Computed values

| Formula | Symmetry | System | Method | Remark | Result |
|---|---|---|---|---|---|
| orthorhombic TeTiO4 | Cmmm, no. 65 | - | PBEsol | - | formation energy -2.0 eV per atom |
| tetragonal ZrBa2Si2O8 | P4bm, no. 100 | ε_biax = -3% in the (001) plane | PBE | - | energy relative to the unstrained cell 17.70 meV/atom; mean in-plane stress, positive in tension -5.936 GPa |
| TaVP2 | C2 | -0.5% biaxial strain in the (001) plane | PBEsol | - | energy relative to the unstrained cell 1.106 meV/atom; mean in-plane stress, positive in tension -2.377 GPa |
| cubic Sn3Ga | Fm-3m, no. 225 | at 1.5 GPa | TPSS | doubtful | mean Fermi velocity 11.30 10⁵ m/s |
| orthorhombic GeSiO4 | Cmmm, no. 65 | uniaxial strain ∥ [100]: +1.6%, transverse dimensions constant | PBEsol | - | hole mass (harmonic mean over directions) 1.276 m_e; energy relative to the unstrained cell 3.397 meV/atom; uniaxial stress, positive in tension 8.370 GPa |
| orthorhombic FeAsCl | Pmn2_1, no. 31 | - | PBE | - | volume 17 Å³ per atom |
| monoclinic Mo2NbTaS8 | Pm, no. 6 | -1.2% axial strain in the [010] direction | GFN1-xTB (tight binding) | - | calculated band gap 0.0 eV |
| V6CoNi | Pm-3 | - | PBE | - | density of states within about 0.2 eV of the Fermi level 1.055 states/eV per atom |